Simulation summary

low-density amorphous InGaZnO$_4$ (5.53 g/cm³), O atom (bonded to 2 In and 1 Zn; to 1 In, 1 Ga and 1 Zn without the defect; 1.57 Å from the defect) at an O vacancy (charge +2; the missing O was bonded to 3 In and 1 Ga; nearest metals In at 1.7 Å, Ga at 2.5 Å, In at 2.5 Å, In at 2.6 Å and Zn at 3.0 Å)
functional: r²SCAN
remark: such values missed their lab check; a learned potential made the glass; includes a lasting rearrangement of the glass
C_Q(¹⁷O): 5.08 MHz
quadrupolar asymmetry parameter η$_Q$: 0.35